Computed values

adsorbate-free (100) surface of Si0.5Ge0.5 with p(2×2)-ordered tilted dimers, surface Si atom (bonded to H, 2 Si and Ge; 0.7 Å below the adsorbate-free surface's top heavy atom) beside intact adsorbed SiHMe3, surface coverage 0.82 nm⁻² | PBEsol ΔSCF on r²SCAN+rVV10 geometries (remark: its lab check passed, but had no case like this; one random arrangement of the alloy) | Si 2p3/2 binding energy (referenced to the vacuum level of the adsorbate-free surface, calibrated to one measured line) 104.73 eV | Si 2p3/2 core-level shift with respect to the substrate line 0.44 eV
clean (100) surface of TiN, Si atom (in Cl2Si; bonded to 2 Cl, and to N and Ti of the surface) of the adsorbed product of the step SiCl3* → SiCl2* + Cl* (earlier: Si2Cl6 dissociates at its bond to SiCl3; SiCl3 = trichlorosilyl), surface coverage 0.86 nm⁻² | PBEsol ΔSCF on r²SCAN+rVV10 geometries (remark: its lab check passed, but had no case like this; the program warned about the relaxation's electronic state; the product may have lower forms) | BE(Si 2p3/2) relative to the Fermi edge with single-line experimental calibration 101.10 eV
hydroxylated α-Al2O3(0001), with 5.1 terminal OH and 5.1 bridging OH per nm², Si atom (in C3H9Si; bonded to 3 C, and to O of the surface) of the adsorbed product of the step O-H* + SiMe3(NMe2) → O-SiMe3* + HNMe2, coverage 0.73 per nm² | PBEsol ΔSCF on r²SCAN+rVV10 geometries (remark: its lab check passed, but had no case like this; the product may have lower forms) | Si 2p3/2 binding energy (referenced to the vacuum level of the adsorbate-free surface, calibrated to one measured line) 105.65 eV
hydroxylated (0001) slab of hexagonal La2O3 (OH coverage: 10.0 nm⁻²), Si atom (in C3H9Si; bonded to 3 C, and to O of the surface) of reacted SiMe3Cl (split into C3H9Si (on O) and Cl (on La)), surface coverage 0.83 nm⁻² | r²SCAN ΔSCF on r²SCAN+rVV10 geometries (remark: its lab check passed, but had no case like this; one of several forms of this termination; the surface is metastable, as it has a lower form; other products may be lower; a little less sure, as it converged slowly) | Si 2p3/2 binding energy (referenced to the vacuum level of the adsorbate-free surface, calibrated to one measured line) 104.28 eV
Cl–Si(100)(2×1) with one Si–Cl bond per dimer atom, surface Si atom (bonded to Cl and 3 Si, and to C of the adsorbate; 1.8 Å below the adsorbate-free surface's top heavy atom) beside intact adsorbed CH2, surface coverage 0.85 nm⁻² | PBEsol ΔSCF on r²SCAN+rVV10 geometries (remark: at best metastable, as a reacted form is lower) | Si 2p3/2 binding energy (referenced to the vacuum level of the adsorbate-free surface, calibrated to one measured line) 105.62 eV | Si 2p3/2 core-level shift with respect to the substrate line 0.61 eV